Simulation summary

Task: estimate the DFT (r2SCAN) result for tetragonal Sr8Mo8O23 [I4/mmm].
Answer: energy of formation -2.57 eV/atom

Q: What does DFT (r2SCAN) give for Mo5N6 [P63/mcm] (no spin)?
A: The energy of formation is -0.59 eV/atom.

Task: estimate the DFT (r2SCAN) result for tetragonal La6VN [P4/nmm].
Answer: energy of formation -0.26 eV/atom

Task: estimate the r²SCANh result for cubic CsTlGe2Te3 [P2_13].
Answer: energy of formation -0.40 eV/atom

Task: estimate the DFT (r2SCAN) result for monoclinic CuSc2O4 [P2_1/c].
Answer: energy of formation -2.89 eV/atom

Task: estimate the DFT (r2SCAN) result for InOsO4 [P-421m].
Answer: energy of formation -1.40 eV/atom

Q: What does r²SCANh give for orthorhombic ZnVN2 [Pna2_1]?
A: The energy of formation is -0.72 eV/atom.

Task: estimate the DFT (r2SCAN) result for triclinic LaNiB [P-1].
Answer: energy of formation -0.33 eV/atom

Task: estimate the r²SCAN+U result for Fe3GaRh2O9 [R-3c].
Answer: energy of formation -1.48 eV/atom

Task: estimate the r²SCAN+U result for cubic MoF3 [Pm-3m].
Answer: energy of formation -2.77 eV/atom

Q: What does DFT (PBEsol) give for orthorhombic Lu4FeCo3C4 [Pmmm]?
A: The energy of formation is -0.35 eV/atom.

Task: estimate the DFT (r2SCAN) result for cubic VMn3C [Pm-3m].
Answer: energy of formation -0.09 eV/atom

Q: What does r²SCAN+rVV10 give for rhombohedral Ag2ReCl6 [R-3]?
A: The energy of formation is -0.83 eV/atom.

Q: What does DFT (r2SCAN) give for trigonal FeIr2 [P-3m1]?
A: The energy of formation is -0.05 eV/atom.

Task: estimate the DFT (r2SCAN) result for Mn2Ni4Al3 [I4/mmm].
Answer: energy of formation -0.50 eV/atom

Q: What does DFT (r2SCAN) give for cubic MoIrAl3 [P2_13]?
A: The energy of formation is -0.31 eV/atom.

Q: What does DFT (r2SCAN) give for hexagonal HfTa2Sn3 [P6/mmm]?
A: The energy of formation is -0.04 eV/atom.

Task: estimate the DFT (PBEsol) result for tetragonal Mg2Ta3Be12C10 [P4/mmm].
Answer: energy of formation -0.25 eV/atom

Task: estimate the DFT (r2SCAN) result for tetragonal LuCoC [P4/mmm].
Answer: energy of formation -0.33 eV/atom

Task: estimate the DFT (r2SCAN) result for monoclinic FeAu4 [C2/m].
Answer: energy of formation 0.07 eV/atom

Task: estimate the r²SCAN+U result for rhombohedral Cu2NiSiO6 [R3].
Answer: energy of formation -1.36 eV/atom

Q: What does DFT (r2SCAN) give for Zr2IrSn [Pmn21]?
A: The energy of formation is -0.71 eV/atom.

Task: estimate the r²SCAN+rVV10 result for trigonal CoTi2Te5 [P-31m].
Answer: energy of formation -0.62 eV/atom

Q: What does r²SCAN+rVV10 give for monoclinic GeTa2Te6 [P2_1/c]?
A: The energy of formation is -0.23 eV/atom.